Calculations on cubic CuAu$_3$Ag$_2$Sn$_2$ (space group Pn$\bar{3}$m) with PET-OMat-S (machine-learned potential) (remark: doubtful: the cell and its end members may not have kept one structure) yield a formation energy referenced to the Fm$\bar{3}$m phases of Cu$_2$AgSn and Au$_2$AgSn of 23.91 meV/atom.